DFT results

Formula & Space group & Method & Result \\
\hline
MgYPdRh & F-43m & sX-LDA & near-Fermi-level density of states (DOS, window half-width ≈ 0.2 eV) 0.398 states/eV per atom; Fermi-surface average of vF 5.890 10⁵ m/s \\
HfTiCu & I4mm & HSE06 & Debye temperature from elastic constants 324.1 K \\
BaVF6 & R-3m & HSE06 & computed band gap 3.2 eV \\
La2AuGe & Amm2 & r2SCAN & volume per atom 28 A^3/atom \\